Calculated properties

## TiS2 (P63mc), sheet, 2 layers
HSE06+D3 results
remark: doubtful
electron affinity: 5.57 eV

## Tl₂PtCl₄Br₂ (I4/mmm), (101)-oriented surface, film thickness 17.1 Å
DFT-r2SCAN results
electron affinity: 5.28 eV